formula  symmetry  system  functional  remark  result
Nb1 Se2 Te2 Zr1  P3m1, #156  -  PBEsol+DMFT  -  maximum PM-phase persistent d-shell moment 0.284 Bohr magnetons; maximum instantaneous local moment of a d shell 1.769 Bohr magnetons; m*/m_band 1.153
Cr5Si  Cmmm  at 5 GPa  DFT (r2SCAN)  doubtful  unit-cell parameter a 4.007 angstrom; lattice constant b 12.06 angstrom; unit-cell edge length c 2.921 angstrom; mass per unit volume 6.777 g/cm³; mean nearest-neighbor separation 2.467 angstrom; average distance from the Cr site to its 12 nearest neighbors 2.602 angstrom
SrSnO3 (strontium stannate)  Imma, #74  -1% biaxial strain parallel to (100)  rigid-ion Morse (force field)  -  energy difference ΔE with respect to the unstrained lattice 2.611 meV atom⁻¹; mean biaxial stress (tension positive) -3.164 GPa
InSc2Al4N7  R3m  +2% biaxial strain in the (0001) plane, other dimensions held  DFT (r2SCAN)  -  directional harmonic mean hole mass ⟨1/m_h*⟩⁻¹ 0.753 m₀; energy difference ΔE with respect to the unstrained lattice 11.73 meV atom⁻¹; mean biaxial stress (tension positive) 7.621 GPa
Pb2 Sr1 Te3  P-3m1, #164  -  DFT (PBEsol)  -  m_e* 0.16 m₀
Cu1 Hf1 Ru2  P4/mmm, #123  -  rMGGAC  -  calculated bandgap energy 0.00 eV
ordered CdTe0.75Se0.25  P-43m, #215  +1.6% biaxial strain parallel to (001)  DFT (PBEsol)  -  V/N 32.6 Å³/atom
In2 N3 Sc1  P3m1, #156  -  DFT (r2SCAN)  -  V/N 15.2 Å³/atom
KBr3 (potassium tribromide)  R-3m, #166  -  hybrid DFT (HSE06)  -  calculated minimum direct band gap 3.571 eV; single-crystal elastic constant C11 8.45 GPa; single-crystal elastic constant C12 5.94 GPa; single-crystal elastic constant C13 7.82 GPa; single-crystal elastic constant C33 20.50 GPa; single-crystal elastic constant C44 0.53 GPa
O6 Ta2 Ti1  C2/m, #12  C2/m configuration, 67% heteroatomic pairs  DFT (PBEsol)  -  density of states within about 0.4 eV of the Fermi energy 0.479 states/eV per atom; spin polarization around the Fermi energy 4.91 %; maximum local spin moment 0.446 Bohr magnetons
Al1 Ga4 In1 La2 Pd2  Pmm2, #25  -  HISS+SOC  -  density of states within about 0.2 eV of the Fermi energy 0.338 states/eV per atom
H6 Ir1 La1  R-3m, #166  -  r²SCANh  -  V/N 9.4 Å³/atom
Sr6TaSe8  Fm-3m  -  LAK  doubtful: it includes the strain energy of another functional's geometry  E_f -1.91 eV/atom
Br2 Cd1 I4 In1 Rb1  C2, #5  -0.75% biaxial strain parallel to (001)  DFT (r2SCAN)  -  energy difference ΔE with respect to the unstrained lattice 0.449 meV atom⁻¹; mean biaxial stress (tension positive) -0.204 GPa
NiIn5  Pmma  -  hybrid DFT (HSE06)  -  density of states within about 0.4 eV of the Fermi energy 0.327 states/eV per atom
ZnTlN3O6  R3  -  mTASK  -  calculated minimum direct band gap 3.415 eV